First-principles data

At the HSE level, the V_Ga(H)_2 defect near the interface of an Al2O3 overlayer on GaN(0001) (depth 0.8 Å in the GaN, Ga-polar (0001) face against Al2O3, interface 1) (remark: one site in one model; includes a wider rearrangement of the stack; this method missed its lab check) shows an energy of the +5/+4 transition level relative to the valence-band edge of GaN of 0.53 eV, an energy of the +4/+3 transition level relative to the valence-band edge of GaN of 0.67 eV, an energy of the +3/0 transition level relative to the valence-band edge of GaN of 1.00 eV and an energy of the +3/-1 transition level relative to the valence-band edge of GaN of 1.00 eV.
According to HISS, Ge_Ga near the Si3N4/GaN heterointerface on the polar faces (depth 3.2 Å in the GaN, Ga-polar (0001) face against Si3N4, interface 1) (remark: one site in one model; one charge is only metastable; the same calculation in HSE06 missed its lab check) has an energy of the +1/0 transition level relative to the valence-band edge of GaN of 4.17 eV.
At the HISS level, C on Ga's site with added H near the interface of SiO2 on the polar faces of GaN (depth 3.7 Å in the GaN, Ga-polar (0001) face against SiO2, interface 1) (remark: one site in one model; a metastable level in HSE06; the passivant doesn't stay bonded at the defect; the same calculation in HSE06 missed its lab check) shows an energy of the +2/+1 transition level relative to the valence-band edge of GaN of 2.45 eV and an energy of the +1/0 transition level relative to the valence-band edge of GaN of 2.01 eV.
At the TASK level, near-interfacial oxygen vacancy in the Al2SiO5/GaN(0001) system (at 3.7 Å from interface 2 into amorphous Al2SiO5 (GaN (000-1), N face, against Al2SiO5), site bonded to 1 Al plus 1 Si) (remark: one site in one model; includes a wider rearrangement of the stack; not converged with the cell's size; a lower structure may be missing; the same calculation in HSE06 missed its lab check) shows an energy of the +2/0 transition level relative to the valence-band edge of GaN of 2.91 eV.